- CCHCC* → CHCC* + C* on aluminum/copper-terminated θ-CuAl2(101): r2SCAN+rVV10//rev-vdW-DF2 (remark: the same calculation in rev-vdW-DF2 missed its lab check; the surface itself rearranges) energy barrier for the surface reaction from the adsorbed initial state 0.96 eV
- bond-breaking step that turns adsorbed CH3NCH2 into adsorbed CH3NCH plus hydrogen adatom on Co/Si-terminated CoSi2(110): rev-vdW-DF2 (remark: this method missed its lab check) energy barrier for the surface reaction from the adsorbed initial state 0.56 eV, apparent activation barrier, referenced to the gas-phase reactant -1.33 eV
- CH3CH(CH3)OH(ads) → CH3C(CH3)OH(ads) + H(ads) on acetylacetonate-covered Mo(110) (2.3 ligands/nm²), 1.75 nm² cell, acac: acetylacetonate: r2SCAN+rVV10//rev-vdW-DF2 (remark: the same calculation in rev-vdW-DF2 missed its lab check on clean surfaces' barriers; the layer has a lower arrangement that the search missed; the barrier may be too high, as the path starts above the reactants' lowest state) energy barrier for the surface reaction from the adsorbed initial state 1.16 eV, apparent activation barrier, referenced to the gas-phase reactant 0.32 eV
- the reaction Si3H8* → SiH3SiH2SiH2* + H* on Si-terminated tetragonal MoSi2(112) precovered with 4.0 N(CH3)2 per nm², 1.24 nm² cell: rev-vdW-DF2 (remark: this method missed its lab check on clean surfaces' barriers) energy barrier for the surface reaction from the adsorbed initial state 0.84 eV, reverse activation energy relative to the separately adsorbed products 1.29 eV, apparent activation barrier, referenced to the gas-phase reactant 0.40 eV
- the reaction SiI3* → SiI2* + I* on Si-terminated C49-TiSi2(021) (axes a < c < b): rev-vdW-DF2 (remark: this method missed its lab check; the surface itself rearranges; an adsorbate has partly split; DFT didn't follow the whole path; the saddle is mainly another motion than the bond's breaking) energy barrier for the surface reaction from the adsorbed initial state 0.23 eV
- reaction Al(CH3CH(CH2)CH3)2(Me-amd)* → Al(CH3CH(CH2)CH3)(Me-amd)* + CH3CH(CH2)CH3* on Al-terminated NiAl(100), Me-amd: N,N'-dimethylacetamidinate: rev-vdW-DF2 (remark: this method missed its lab check; the saddle is mainly another motion than the bond's breaking) energy barrier for the surface reaction from the adsorbed initial state 0.09 eV, apparent activation barrier, referenced to the gas-phase reactant -2.99 eV
- bond scission in SiFI* yielding SiF* + I* on Si-terminated HfSi(210) (axes chosen so that b < c < a): optB88-vdW//rev-vdW-DF2 (remark: the same calculation in rev-vdW-DF2 missed its lab check) energy barrier for the surface reaction from the adsorbed initial state 0.42 eV
- Al(acac)(CH3)2* = Al(CH3)2* + acac* over Ru(10-11), acac: acetylacetonate: r2SCAN+rVV10//rev-vdW-DF2 (remark: the same calculation in rev-vdW-DF2 missed its lab check; the path may rise further; only an estimate, as no saddle converged) energy barrier for the surface reaction from the adsorbed initial state 1.80 eV, apparent activation barrier, referenced to the gas-phase reactant -1.80 eV
- iodine transfer from cyclo[CH(SiI)CHCHCHCH]* to the Ni/Si-terminated NiSi(010) surface (axes b < a < c), giving cyclo[CH(Si)CHCHCHCH]* + I*: RPBE//rev-vdW-DF2 (remark: the saddle has no imaginary mode on a rigid slab) energy barrier for the surface reaction from the adsorbed initial state 0.47 eV
- the reaction Hf(CH3O)(MeCp)2* → Hf(CH3O)(MeCp)* + (MeCp)* on Hf/N-terminated HfN(100): RPBE//rev-vdW-DF2 (remark: only an estimate, as no saddle converged) energy barrier for the surface reaction from the adsorbed initial state 0.26 eV
- the reaction RhCl(PF3)2* → RhCl(PF3)* + PF3* on Rh(211) precovered with 11.2 B per nm², 1.78 nm² cell: optB88-vdW//rev-vdW-DF2 (remark: the same calculation in rev-vdW-DF2 missed its lab check on clean surfaces' barriers; the surface itself rearranges; a bond is so stretched that an adsorbate may be little more than its pieces; it may split as it lands) energy barrier for the surface reaction from the adsorbed initial state 0.09 eV
- the reaction CH2C(CH)CH2* → CH2CCH* + CH2* on Al-terminated Ni2Al3(10-11): rev-vdW-DF2 (remark: this method missed its lab check) energy barrier for the surface reaction from the adsorbed initial state 1.67 eV